r2SCAN meta-GGA gives Mn2CdGa (P4/mmm, no. 123) (remark: doubtful) an atomic volume of 16 A^3/atom.
DFT-LDA predicts that BeTe (P-3m1, no. 164) has an atomic volume of 22 A^3/atom.